Calculated properties

gaseous Nb(NMe2)2 (name: bis(dimethylamido)niobium) was studied in CCSD(T)//ωB97X-D3(BJ) (remark: not checked against measurements; spin-contaminated), where its vertical EA equals 0.31 eV, its adiabatic electron affinity equals 0.38 eV and its VDE (anion) equals 0.40 eV.
Within B2GP-PLYP-D3(BJ)//ωB97X-D3(BJ), gaseous MnO3Cl (name: chlorotrioxomanganese) (remark: not checked against measurements; the double hybrid and the other functionals disagree; this method's vertical and adiabatic electronic energies are in an impossible order, so at least one is poor) is found to have a vertical EA of 1.46 eV.
Within ωB97M-V//ωB97X-D3(BJ), gaseous WBr6 (name: tungsten hexabromide) (remark: not checked against measurements; unsure, as CCSD(T) disagrees) is found to have a vertical EA of 4.40 eV and a VDE (anion) of 4.63 eV.